Relaxed structures from a DFT study of Y on Co's site at the basal ⟨a⟩ edge dislocation in Co (P63/mmc)

They can include metastable forms and reference structures, such as a clean host or a free molecule. Learned potentials proposed many of the starting structures, and made any amorphous part.

The defect in the dipole's cell (Co743Y, net moment 1230.8 μB), relaxed in RPBE with the first 506 atoms held:
744
Lattice="39.1538 0 0 0.0682 24.4975 2.1788 0 0 8.7151" pbc="T T T"
Co 9.427 5.296 0.511
Co 12.111 5.293 0.528
Co 4.012 5.225 0.642
Co 6.728 5.303 0.561
Co 14.832 5.261 0.603
Co 38.115 0.956 0.746
Co 1.569 1.085 0.725
Co 4.181 1.202 0.7
Co 14.694 1.227 0.691
Co 6.795 1.272 0.68
Co 9.428 1.291 0.673
Co 12.07 1.279 0.676
Co 25.227 4.828 0.71
Co 27.77 4.785 0.712
Co 30.311 4.782 0.713
Co 32.853 4.818 0.712
Co 22.678 4.904 0.705
Co 35.397 4.888 0.71
Co 20.113 5.01 0.694
Co 37.952 4.985 0.704
Co 1.378 5.101 0.686
Co 17.511 5.135 0.667
Co 35.516 0.841 0.763
Co 5.88 9.446 0.857
Co 10.704 9.447 0.927
Co 8.297 9.457 0.914
Co 13.114 9.45 0.887
Co 8.098 3.301 1.234
Co 10.758 3.294 1.22
Co 2.815 3.167 1.345
Co 16.056 3.208 1.316
Co 5.452 3.277 1.287
Co 13.414 3.287 1.257
Co 31.605 2.765 1.446
Co 34.178 2.823 1.438
Co 36.756 2.914 1.421
Co 0.197 3.033 1.391
Co 18.688 3.068 1.37
Co 26.546 6.84 1.409
Co 29.05 6.818 1.407
Co 31.555 6.834 1.409
Co 24.046 6.899 1.417
Co 34.058 6.886 1.416
Co 21.556 6.989 1.432
Co 36.555 6.968 1.428
Co 39.034 7.077 1.449
Co 31.516 10.929 1.363
Co 33.972 10.98 1.388
Co 36.426 11.074 1.426
Co 36.335 15.195 1.408
Co 19.091 7.109 1.463
Co 2.326 7.209 1.496
Co 16.668 7.256 1.538
Co 38.873 11.199 1.466
Co 2.159 11.333 1.507
Co 16.831 11.371 1.524
Co 38.774 15.333 1.453
Co 2.073 15.455 1.482
Co 4.541 15.55 1.504
Co 7.018 15.61 1.521
Co 9.498 15.634 1.53
Co 11.977 15.621 1.527
Co 14.454 15.571 1.511
Co 4.726 7.351 1.606
Co 4.603 11.448 1.552
Co 7.053 11.51 1.598
Co 9.497 11.519 1.625
Co 11.937 11.513 1.614
Co 14.385 11.471 1.573
Co 7.105 7.394 1.748
Co 14.284 7.38 1.679
Co 9.499 7.357 1.81
Co 11.901 7.366 1.789
Co 8.084 5.301 2.708
Co 10.768 5.293 2.689
Co 13.466 5.29 2.739
Co 2.685 5.163 2.847
Co 16.184 5.202 2.819
Co 5.364 5.279 2.782
Co 24.104 8.946 2.848
Co 26.58 8.887 2.831
Co 29.059 8.865 2.824
Co 31.539 8.88 2.83
Co 34.017 8.931 2.846
Co 33.962 13.03 2.791
Co 36.408 13.135 2.837
Co 36.248 17.255 2.838
Co 36.815 0.895 2.934
Co 0.264 1.021 2.915
Co 2.875 1.147 2.892
Co 5.487 1.244 2.867
Co 16.001 1.18 2.883
Co 8.109 1.286 2.854
Co 10.75 1.288 2.852
Co 13.384 1.26 2.861
Co 26.499 4.802 2.89
Co 29.041 4.779 2.891
Co 31.582 4.795 2.891
Co 34.124 4.849 2.89
Co 23.953 4.862 2.887
Co 36.673 4.933 2.886
Co 0.084 5.042 2.875
Co 21.398 4.954 2.88
Co 18.818 5.07 2.862
Co 21.639 9.041 2.872
Co 36.488 9.019 2.867
Co 38.945 9.135 2.894
Co 19.189 9.169 2.905
Co 2.234 9.27 2.934
Co 38.848 13.268 2.879
Co 2.138 13.397 2.919
Co 16.854 13.429 2.932
Co 38.682 17.392 2.898
Co 2 17.507 2.923
Co 4.494 17.596 2.936
Co 14.507 17.618 2.94
Co 6.996 17.656 2.944
Co 9.501 17.681 2.947
Co 12.005 17.668 2.946
Co 1.774 21.559 2.94
Co 4.356 21.657 2.92
Co 6.929 21.723 2.91
Co 12.077 21.736 2.91
Co 14.652 21.68 2.919
Co 9.502 21.751 2.907
Co 34.22 0.796 2.95
Co 16.754 9.315 2.956
Co 4.665 9.403 2.997
Co 14.325 9.43 3.032
Co 4.591 13.5 2.958
Co 14.402 13.522 2.971
Co 7.047 13.562 2.987
Co 9.499 13.581 2.998
Co 11.949 13.57 2.994
Co 35.703 21.3 3.024
Co 38.328 21.434 2.974
Co 9.501 9.449 3.107
Co 7.091 9.462 3.068
Co 11.908 9.45 3.091
Co 6.774 3.299 3.437
Co 9.428 3.297 3.399
Co 12.088 3.293 3.412
Co 1.503 3.099 3.549
Co 17.375 3.14 3.523
Co 4.133 3.23 3.496
Co 14.736 3.26 3.465
Co 32.892 2.789 3.622
Co 35.466 2.864 3.609
Co 38.051 2.971 3.586
Co 27.798 6.824 3.586
Co 30.302 6.821 3.586
Co 22.799 6.94 3.602
Co 25.295 6.865 3.591
Co 32.807 6.855 3.591
Co 35.308 6.923 3.6
Co 20.319 7.046 3.622
Co 37.798 7.02 3.615
Co 1.109 7.141 3.646
Co 32.744 10.949 3.552
Co 35.2 11.022 3.585
Co 37.65 11.134 3.625
Co 35.12 15.127 3.555
Co 37.553 15.265 3.612
Co 0.845 15.397 3.647
Co 3.142 19.59 3.646
Co 5.689 19.667 3.643
Co 8.231 19.712 3.642
Co 10.772 19.718 3.642
Co 13.314 19.685 3.644
Co 36.955 23.383 3.635
Co 0.411 23.512 3.613
Co 3.012 23.633 3.595
Co 5.606 23.722 3.579
Co 13.402 23.739 3.573
Co 15.998 23.662 3.589
Co 8.2 23.768 3.565
Co 10.802 23.773 3.561
Co 17.873 7.18 3.671
Co 3.531 7.281 3.721
Co 0.939 11.266 3.665
Co 18.051 11.304 3.68
Co 3.38 11.396 3.708
Co 15.61 11.429 3.727
Co 3.305 15.506 3.672
Co 15.69 15.533 3.68
Co 5.779 15.585 3.692
Co 8.258 15.627 3.706
Co 10.738 15.632 3.709
Co 13.216 15.601 3.699
Co 37.147 19.369 3.677
Co 0.583 19.487 3.654
Co 34.343 23.275 3.661
Co 15.473 7.331 3.782
Co 5.828 11.487 3.755
Co 8.277 11.519 3.794
Co 10.717 11.517 3.803
Co 13.16 11.499 3.775
Co 5.916 7.396 3.861
Co 13.095 7.382 3.925
Co 8.299 7.373 3.97
Co 10.701 7.354 3.988
Co 6.728 5.302 4.919
Co 9.427 5.296 4.868
Co 12.111 5.294 4.886
Co 14.694 1.227 5.049
Co 6.795 1.272 5.037
Co 9.428 1.291 5.031
Co 12.07 1.279 5.034
Co 1.378 5.101 5.043
Co 17.511 5.135 5.024
Co 4.011 5.226 4.999
Co 14.831 5.261 4.96
Co 25.342 8.911 5.017
Co 27.82 8.871 5.004
Co 30.299 8.868 5.004
Co 32.779 8.901 5.016
Co 22.87 8.989 5.038
Co 35.254 8.971 5.035
Co 35.186 13.076 4.993
Co 37.628 13.2 5.037
Co 35.048 17.182 4.961
Co 35.516 0.841 5.121
Co 38.115 0.956 5.104
Co 1.569 1.085 5.083
Co 4.181 1.202 5.058
Co 25.227 4.828 5.067
Co 27.77 4.785 5.07
Co 30.311 4.782 5.07
Co 32.853 4.818 5.07
Co 22.678 4.904 5.063
Co 35.397 4.888 5.068
Co 20.113 5.01 5.052
Co 37.952 4.985 5.061
Co 20.412 9.102 5.065
Co 37.719 9.074 5.058
Co 1.014 9.201 5.09
Co 17.97 9.241 5.106
Co 3.45 9.34 5.14
Co 0.915 13.334 5.078
Co 3.363 13.453 5.117
Co 15.628 13.481 5.131
Co 37.459 17.326 5.054
Co 0.76 17.452 5.092
Co 3.245 17.555 5.109
Co 5.744 17.63 5.119
Co 13.257 17.647 5.123
Co 8.248 17.673 5.125
Co 10.753 17.679 5.126
Co 0.477 21.499 5.134
Co 3.067 21.612 5.108
Co 5.642 21.695 5.093
Co 8.215 21.742 5.087
Co 10.789 21.749 5.087
Co 13.364 21.713 5.092
Co 5.88 9.446 5.214
Co 15.539 9.382 5.171
Co 13.114 9.45 5.245
Co 5.819 13.536 5.153
Co 8.274 13.576 5.174
Co 10.724 13.579 5.176
Co 13.175 13.552 5.164
Co 37.018 21.367 5.176
Co 10.704 9.447 5.285
Co 8.297 9.457 5.272
Co 5.452 3.278 5.645
Co 8.099 3.301 5.591
Co 10.759 3.294 5.577
Co 13.414 3.287 5.615
Co 0.197 3.033 5.748
Co 18.688 3.068 5.727
Co 2.815 3.167 5.703
Co 16.056 3.208 5.674
Co 31.516 10.929 5.72
Co 33.972 10.98 5.746
Co 6.902 23.75 5.75
Co 9.5 23.775 5.739
Co 12.103 23.761 5.744
Co 31.605 2.765 5.803
Co 34.178 2.823 5.795
Co 36.756 2.914 5.778
Co 26.546 6.84 5.767
Co 29.05 6.818 5.765
Co 31.555 6.834 5.767
Co 24.046 6.899 5.774
Co 34.058 6.886 5.774
Co 21.556 6.989 5.789
Co 36.555 6.968 5.786
Co 19.091 7.109 5.82
Co 39.034 7.077 5.806
Co 36.426 11.074 5.784
Co 38.873 11.199 5.823
Co 36.335 15.195 5.766
Co 38.774 15.333 5.81
Co 2.073 15.455 5.839
Co 38.447 19.429 5.842
Co 1.865 19.542 5.828
Co 4.416 19.633 5.823
Co 6.96 19.694 5.821
Co 9.501 19.72 5.82
Co 12.043 19.706 5.822
Co 14.587 19.655 5.824
Co 35.649 23.324 5.827
Co 38.261 23.447 5.803
Co 1.712 23.575 5.783
Co 4.309 23.683 5.766
Co 14.7 23.706 5.76
Co 2.326 7.209 5.854
Co 16.668 7.256 5.895
Co 2.159 11.333 5.865
Co 4.603 11.448 5.91
Co 16.831 11.371 5.882
Co 14.385 11.471 5.93
Co 4.541 15.55 5.861
Co 7.018 15.61 5.879
Co 9.498 15.634 5.888
Co 11.977 15.621 5.884
Co 14.454 15.571 5.869
Co 35.831 19.305 5.878
Co 4.726 7.352 5.964
Co 14.284 7.38 6.036
Co 7.053 11.51 5.956
Co 9.497 11.519 5.982
Co 11.937 11.513 5.972
Co 7.105 7.393 6.106
Co 11.901 7.366 6.147
Co 9.498 7.357 6.167
Co 10.768 5.293 7.047
Co 5.364 5.28 7.14
Co 8.084 5.301 7.065
Co 13.467 5.29 7.097
Co 33.962 13.03 7.148
Co 2.875 1.147 7.249
Co 5.487 1.244 7.225
Co 16.001 1.18 7.24
Co 8.109 1.286 7.211
Co 10.75 1.288 7.21
Co 13.385 1.26 7.218
Co 26.499 4.802 7.247
Co 29.041 4.779 7.249
Co 31.582 4.795 7.249
Co 34.124 4.849 7.248
Co 23.953 4.862 7.244
Co 36.673 4.933 7.244
Co 0.084 5.042 7.233
Co 21.398 4.954 7.237
Co 18.818 5.07 7.22
Co 2.685 5.163 7.205
Co 16.184 5.202 7.176
Co 24.104 8.946 7.205
Co 26.58 8.887 7.188
Co 29.059 8.865 7.181
Co 31.539 8.88 7.188
Co 34.017 8.931 7.204
Co 21.639 9.041 7.229
Co 36.488 9.019 7.225
Co 36.408 13.135 7.194
Co 38.848 13.268 7.237
Co 36.248 17.255 7.195
Co 34.22 0.796 7.308
Co 36.815 0.895 7.292
Co 0.264 1.021 7.273
Co 38.945 9.135 7.252
Co 19.189 9.169 7.262
Co 2.234 9.27 7.291
Co 16.754 9.314 7.314
Co 2.138 13.397 7.276
Co 16.854 13.429 7.289
Co 4.591 13.5 7.315
Co 14.402 13.522 7.328
Co 7.047 13.562 7.345
Co 38.682 17.392 7.256
Co 2 17.507 7.28
Co 4.494 17.596 7.293
Co 14.507 17.618 7.297
Co 6.996 17.656 7.302
Co 9.501 17.681 7.305
Co 12.005 17.668 7.304
Co 38.328 21.434 7.332
Co 1.774 21.558 7.298
Co 4.356 21.658 7.278
Co 6.929 21.723 7.268
Co 12.077 21.736 7.267
Co 14.652 21.68 7.276
Co 9.502 21.751 7.265
Co 4.665 9.403 7.354
Co 14.325 9.43 7.389
Co 7.091 9.461 7.426
Co 11.908 9.45 7.449
Co 9.499 13.581 7.356
Co 11.949 13.57 7.351
Co 35.703 21.3 7.382
Co 9.501 9.449 7.464
Co 6.773 3.299 7.794
Co 9.428 3.296 7.756
Co 12.088 3.293 7.769
Co 14.736 3.26 7.823
Co 38.051 2.971 7.944
Co 1.503 3.099 7.906
Co 17.375 3.14 7.881
Co 4.133 3.23 7.853
Co 27.798 6.824 7.944
Co 30.302 6.821 7.944
Co 25.295 6.865 7.948
Co 32.807 6.855 7.948
Co 32.744 10.949 7.909
Co 35.2 11.022 7.943
Co 35.12 15.127 7.912
Co 5.605 23.722 7.937
Co 13.402 23.739 7.93
Co 15.998 23.662 7.947
Co 8.2 23.768 7.922
Co 10.802 23.773 7.919
Co 32.892 2.789 7.979
Co 35.466 2.864 7.967
Co 22.799 6.94 7.959
Co 35.308 6.923 7.958
Co 20.319 7.046 7.98
Co 37.798 7.02 7.973
Co 1.109 7.141 8.003
Co 17.873 7.18 8.028
Co 37.65 11.134 7.982
Co 0.939 11.266 8.022
Co 18.051 11.304 8.037
Co 37.553 15.265 7.969
Co 0.845 15.397 8.005
Co 3.305 15.506 8.03
Co 15.69 15.532 8.037
Co 5.779 15.585 8.049
Co 37.147 19.368 8.035
Co 0.583 19.487 8.012
Co 3.142 19.59 8.003
Co 5.689 19.667 8
Co 8.231 19.712 7.999
Co 10.772 19.718 8
Co 13.314 19.685 8.001
Co 34.343 23.275 8.018
Co 36.955 23.383 7.993
Co 0.411 23.512 7.971
Co 3.012 23.633 7.953
Co 3.531 7.281 8.078
Co 15.473 7.33 8.139
Co 3.38 11.396 8.066
Co 15.61 11.429 8.085
Co 5.828 11.487 8.112
Co 13.16 11.5 8.132
Co 8.258 15.627 8.063
Co 10.738 15.632 8.067
Co 13.216 15.601 8.056
Co 5.916 7.397 8.218
Co 8.276 11.519 8.152
Co 10.717 11.517 8.16
Co 8.298 7.372 8.327
Co 10.701 7.354 8.346
Co 13.095 7.382 8.282
Co 35.186 13.076 9.35
Co 35.048 17.182 9.318
Co 25.342 8.911 9.374
Co 27.82 8.871 9.362
Co 30.299 8.868 9.361
Co 32.779 8.901 9.373
Co 22.87 8.989 9.395
Co 35.254 8.971 9.392
Co 20.412 9.102 9.423
Co 37.719 9.074 9.416
Co 1.014 9.201 9.448
Co 37.628 13.2 9.395
Co 0.915 13.334 9.435
Co 37.459 17.326 9.411
Co 0.76 17.452 9.449
Co 5.642 21.695 9.45
Co 8.215 21.742 9.444
Co 10.789 21.749 9.444
Co 13.364 21.713 9.449
Co 17.97 9.241 9.464
Co 3.45 9.34 9.498
Co 15.539 9.382 9.529
Co 3.363 13.453 9.475
Co 5.819 13.536 9.511
Co 15.628 13.481 9.489
Co 8.274 13.576 9.531
Co 10.724 13.579 9.534
Co 13.175 13.551 9.521
Co 3.245 17.555 9.466
Co 5.744 17.63 9.477
Co 13.257 17.647 9.48
Co 8.248 17.673 9.482
Co 10.753 17.679 9.484
Co 37.018 21.367 9.533
Co 0.477 21.499 9.492
Co 3.066 21.612 9.465
Co 1.712 23.575 10.14
Co 4.309 23.683 10.124
Co 6.902 23.75 10.108
Co 14.7 23.706 10.117
Co 9.5 23.776 10.097
Co 12.103 23.761 10.102
Co 35.831 19.305 10.236
Co 38.447 19.429 10.2
Co 1.865 19.542 10.185
Co 4.416 19.632 10.18
Co 6.96 19.694 10.178
Co 9.501 19.72 10.178
Co 12.043 19.706 10.179
Co 14.587 19.655 10.181
Co 35.649 23.324 10.184
Co 38.261 23.447 10.16
Co 19.922 0.99 0.741
Co 17.306 1.123 0.716
Co 30.338 0.736 0.791
Co 25.13 0.766 0.776
Co 27.74 0.758 0.798
Co 32.93 0.767 0.778
Co 22.527 0.882 0.764
Co 33.905 15.074 1.343
Co 23.884 2.838 1.432
Co 26.456 2.775 1.444
Co 29.038 2.76 1.447
Co 21.293 2.945 1.407
Co 26.616 10.927 1.365
Co 29.067 10.913 1.358
Co 24.158 10.985 1.391
Co 21.707 11.089 1.433
Co 21.812 15.216 1.415
Co 19.267 11.231 1.479
Co 19.372 15.36 1.459
Co 16.92 15.482 1.488
Co 26.697 17.056 2.614
Co 29.088 17.128 2.566
Co 31.48 17.092 2.608
Co 29.071 12.972 2.73
Co 24.244 16.957 2.748
Co 33.855 17.12 2.722
Co 24.176 13.016 2.798
Co 26.627 12.965 2.753
Co 31.513 12.977 2.753
Co 21.727 13.141 2.835
Co 21.902 17.298 2.84
Co 21.223 0.924 2.926
Co 18.612 1.058 2.906
Co 19.294 13.299 2.886
Co 19.461 17.418 2.896
Co 16.993 17.533 2.922
Co 17.223 21.591 2.928
Co 26.429 0.75 2.974
Co 29.042 0.734 2.971
Co 31.637 0.745 2.962
Co 23.835 0.812 2.954
Co 22.494 21.279 3.006
Co 19.82 21.472 2.956
Co 27.765 21.199 3.115
Co 30.45 21.202 3.102
Co 33.084 21.209 3.063
Co 25.13 21.354 3.243
Co 27.876 15.029 3.444
Co 30.279 15.031 3.447
Co 27.844 10.915 3.54
Co 30.291 10.917 3.538
Co 25.462 15.013 3.496
Co 32.694 15.037 3.492
Co 25.17 2.805 3.618
Co 27.747 2.758 3.622
Co 30.323 2.758 3.625
Co 22.59 2.884 3.598
Co 19.994 3.003 3.568
Co 22.93 11.032 3.592
Co 25.388 10.951 3.556
Co 20.485 11.157 3.636
Co 23.003 15.095 3.575
Co 20.59 15.293 3.615
Co 18.395 19.517 3.648
Co 15.851 19.616 3.645
Co 21.204 23.407 3.621
Co 18.593 23.549 3.603
Co 18.147 15.426 3.654
Co 34.512 19.246 3.728
Co 20.957 19.397 3.661
Co 29.129 23.217 3.683
Co 31.747 23.225 3.681
Co 23.8 23.312 3.653
Co 26.508 23.26 3.673
Co 31.827 19.188 3.807
Co 23.566 19.208 3.861
Co 29.196 19.191 3.864
Co 26.628 19.188 3.975
Co 27.889 17.114 4.748
Co 30.288 17.114 4.757
Co 32.669 17.091 4.839
Co 25.467 17.154 4.779
Co 27.849 12.972 4.917
Co 30.289 12.974 4.918
Co 32.737 12.995 4.95
Co 25.401 12.991 4.956
Co 22.954 13.08 5.004
Co 20.512 13.223 5.039
Co 23.077 17.143 4.991
Co 30.344 0.738 5.144
Co 25.133 0.779 5.136
Co 32.932 0.768 5.134
Co 22.523 0.87 5.116
Co 19.915 0.994 5.092
Co 17.304 1.125 5.072
Co 18.074 13.366 5.087
Co 20.676 17.35 5.052
Co 18.227 17.48 5.09
Co 15.749 17.578 5.11
Co 21.118 21.402 5.144
Co 18.511 21.536 5.115
Co 15.933 21.641 5.099
Co 27.741 0.74 5.152
Co 34.398 21.248 5.22
Co 23.763 21.238 5.293
Co 29.14 21.217 5.279
Co 31.776 21.2 5.262
Co 26.478 21.214 5.359
Co 26.664 15.034 5.625
Co 29.074 15.04 5.623
Co 31.485 15.027 5.644
Co 26.616 10.927 5.721
Co 29.066 10.916 5.717
Co 24.16 10.983 5.747
Co 24.245 15.084 5.698
Co 33.907 15.072 5.702
Co 23.882 2.836 5.789
Co 26.459 2.773 5.801
Co 29.036 2.757 5.801
Co 21.294 2.944 5.763
Co 21.707 11.093 5.793
Co 19.267 11.231 5.837
Co 21.798 15.196 5.78
Co 19.369 15.359 5.816
Co 16.919 15.482 5.846
Co 19.664 19.46 5.829
Co 17.119 19.571 5.824
Co 25.148 23.235 5.83
Co 22.507 23.357 5.809
Co 19.895 23.483 5.789
Co 17.292 23.611 5.775
Co 33.173 19.204 5.944
Co 22.22 19.313 5.861
Co 27.811 23.233 5.852
Co 30.441 23.22 5.862
Co 33.05 23.246 5.851
Co 25.078 19.235 5.967
Co 27.904 19.194 6.034
Co 30.504 19.194 6.019
Co 26.668 17.108 6.915
Co 29.077 17.135 6.931
Co 31.476 17.096 6.964
Co 26.637 12.974 7.105
Co 29.071 12.978 7.093
Co 31.513 12.977 7.11
Co 33.853 17.12 7.082
Co 24.3 17.168 7.076
Co 24.169 13.023 7.151
Co 21.729 13.15 7.202
Co 19.294 13.297 7.242
Co 21.888 17.265 7.2
Co 26.433 0.742 7.322
Co 29.05 0.75 7.325
Co 23.829 0.806 7.304
Co 31.639 0.751 7.319
Co 21.217 0.94 7.282
Co 18.611 1.063 7.263
Co 19.459 17.42 7.254
Co 16.991 17.533 7.279
Co 19.798 21.478 7.306
Co 17.219 21.592 7.284
Co 33.087 21.211 7.42
Co 22.381 21.357 7.351
Co 25.117 21.179 7.542
Co 27.857 21.229 7.464
Co 30.469 21.214 7.453
Co 25.456 14.988 7.808
Co 30.279 15.034 7.804
Co 32.693 15.039 7.85
Co 27.867 15.058 7.806
Co 19.992 3.006 7.928
Co 25.388 10.95 7.908
Co 27.842 10.915 7.896
Co 30.291 10.917 7.895
Co 22.933 11.031 7.947
Co 23.032 15.143 7.911
Co 25.17 2.796 7.975
Co 27.746 2.759 7.98
Co 30.325 2.762 7.984
Co 22.591 2.885 7.956
Co 20.487 11.16 7.993
Co 20.593 15.285 7.979
Co 18.149 15.425 8.011
Co 23.481 19.274 7.955
Co 20.93 19.397 8.017
Co 18.388 19.518 8.004
Co 15.85 19.616 8.003
Co 26.475 23.242 7.999
Co 29.129 23.23 8.044
Co 31.749 23.23 8.038
Co 23.827 23.309 7.975
Co 21.194 23.426 7.983
Co 18.59 23.553 7.961
Co 26.62 19.213 8.059
Co 34.513 19.246 8.084
Co 29.199 19.214 8.211
Co 31.827 19.192 8.161
Co 25.493 16.908 9.133
Co 30.269 17.112 9.111
Co 27.843 17.196 9.114
Co 32.659 17.096 9.194
Co 25.405 12.978 9.306
Co 27.855 12.966 9.269
Co 30.291 12.976 9.276
Co 32.738 12.996 9.307
Co 22.944 13.077 9.348
Co 23.1 17.187 9.315
Co 20.51 13.226 9.4
Co 18.073 13.366 9.444
Co 20.681 17.347 9.411
Co 18.229 17.479 9.447
Co 15.749 17.577 9.468
Co 21.083 21.418 9.511
Co 23.629 21.402 9.52
Co 18.506 21.537 9.475
Co 15.932 21.641 9.458
Co 29.171 21.23 9.647
Co 31.781 21.203 9.621
Co 34.399 21.248 9.577
Co 26.608 21.349 9.598
Co 24.234 15.022 10.049
Co 26.673 14.999 10.004
Co 29.069 15.049 9.969
Co 31.483 15.028 10.001
Co 17.29 23.613 10.133
Co 22.174 19.323 10.194
Co 19.661 19.46 10.19
Co 17.117 19.57 10.182
Co 25.146 23.22 10.193
Co 30.452 23.232 10.223
Co 33.053 23.247 10.21
Co 27.84 23.266 10.232
Co 22.481 23.384 10.187
Co 19.885 23.494 10.151
Co 33.18 19.204 10.3
Y 25.085 19.254 10.305
Co 27.994 19.215 10.409
Co 30.517 19.19 10.371
